DFT-r2SCAN run on amorphous InGaZnO4, In atom (bonded to 6 O; 3.43 Å from the defect) at interstitial H (charge -1; as H on metal; nearest metals Ga at 1.8 Å, In at 2.0 Å, Zn at 2.3 Å, Ga at 2.9 Å and In at 3.2 Å) (remark: such values missed their lab check, which had only other elements; a learned potential made the glass; usually not the lowest form at this charge; includes a lasting rearrangement of the glass) finished: ¹¹⁵In C_Q = 118 MHz, electric field gradient asymmetry parameter = 0.59